Simulation summary

- InGaZnO4 in P2/m, Li on Zn's site next to a vacancy of O, Ga and Zn ordered in rows, charge 0, spin 1/2, on the O site with 3 In and 1 Zn at a mean 2.12 Å, about Cs symmetry, nucleus: Zn with 4 O at 1.97 to 2.03 Å, 4.85 Å from the atom with the most spin: PBEsol on HSE06 geometries (remark: this charge is never the stable one; the isotropic part lacks core polarization) isotropic ⁶⁷Zn hyperfine coupling a 14.0 MHz, axial ⁶⁷Zn hyperfine coupling b (A∥ = a + 2b) 0.40 MHz
- wurtzite ZnO in P63mc, Co on Zn's site, charge +1, spin 2, about Cs symmetry, nucleus: Zn with 4 O at 1.96 to 2.02 Å, 3.24 Å from the atom with the most spin: r²SCAN on HSE06 geometries (remark: the isotropic part lacks core polarization) isotropic ⁶⁷Zn hyperfine coupling a 0.36 MHz, axial ⁶⁷Zn hyperfine coupling b (A∥ = a + 2b) 0.35 MHz
- diamond cubic silicon in Fd-3m, No. 227, Zn substitutional adjacent to C at an interstitial site, charge -1, spin 1/2, about C2v symmetry, nucleus: Zn with 1 C at 1.94 Å and 2 Si at 2.29 Å, part of the defect, 1.94 Å from the atom with the most spin: PBEsol on HSE06 geometries (remark: a lower, rearranged state exists; the isotropic part lacks core polarization) isotropic ⁶⁷Zn hyperfine coupling a -13.1 MHz, axial ⁶⁷Zn hyperfine coupling b (A∥ = a + 2b) -2.43 MHz